ordered Si₀.₃₇₅Ge₀.₆₂₅O₂ (P1, No. 1), at 3 GPa by vdW-DF2 → electron effective mass 0.45 m_0
1T-hafnium(IV) selenide (P3̄m1, No. 164), +1.5% uniaxial strain along [1-100] by HSE06+D3 (remark: doubtful) → electron effective mass 0.46 m_0
Li2ScAlO4 (R-3m) by DFT-r2SCAN → electron effective mass 0.60 m_0
wurtzite zinc telluride, +3% biaxial strain in the (11-20) plane, other dimensions held by DFT-r2SCAN → electron effective mass 0.10 m_0 [experiment: unstrained ZnTe (phase not stated): electron mass = 0.122 m_e (3.5 K, cyclotron resonance)]